First-principles data

Task: estimate the mBEEF result for the (110) surface of TiTaMo2 (P4mm) (4.4 Å film).
Answer: E_vac − E_F 4.47 eV

Task: estimate the r2SCAN+SOC result for hexagonal Au₂Ga₂HfLa (112̄0) (P6̄m2) (6.7 Å thick film).
Answer: E_vac − E_F 4.03 eV

Q: What does PBEsol give for a slab model of the (100) surface of Co₃Ni₄Pt₂ (ca. 11 Å thick, in the ordered crystal's own setting, outermost Ni sites occupied by Cu)?
A: The E_vac − E_F is 4.84 eV.

Q: What does HSE06 give for trigonal C₂HfS₂Sc₃ (112̄0) (P3m1) (5.1 Å thick film)?
A: The E_vac − E_F is 2.95 eV.

Q: What does PBEsol give for a slab model of the (110) surface of Al₅Ni (≈8-Å-thick layer)?
A: The E_vac − E_F is 4.51 eV.

Q: What does HSEsol give for hexagonal PdS₂V (112̄0) (P6̄m2) (4.6 Å thick film)?
A: The E_vac − E_F is 4.91 eV.

Q: What does r2SCAN+rVV10 give for trigonal Cu₅Ni (101̄0) (P3̄m1) (8.7 Å thick film)?
A: The E_vac − E_F is 4.60 eV.

Task: estimate the PBEsol result for hexagonal Al₃Ca₃Sn₂Zn (101̄0) (P6̄2m) (6.3 Å thick film).
Answer: E_vac − E_F 3.48 eV